First-principles data

1. C54 TiSi$_2$ (space group Fddd, #70), Ta in dilute solid solution: DFT-r2SCAN (remark: it replaces Ti; with a chemical potential of -1.59 eV for the replaced atom) solution energy relative to the elemental solute -1.50 eV
2. WCoP (space group Pnma), dilute Sn solute: DFT-r2SCAN (remark: it replaces P; with a chemical potential of -0.88 eV for the replaced atom) solution energy relative to the elemental solute 3.07 eV
3. Y$_5$Ge$_3$ (space group P6$_3$/mcm, #193), dilute boron at the germanium position: DFT-r2SCAN (remark: with a chemical potential of -2.47 eV for the replaced atom) solution energy relative to the elemental solute 0.05 eV
4. ε-Fe$_5$Al$_8$, Se in dilute solid solution: DFT-r2SCAN (remark: it replaces Al; with a chemical potential of -0.25 eV for the replaced atom) solution energy relative to the elemental solute 1.65 eV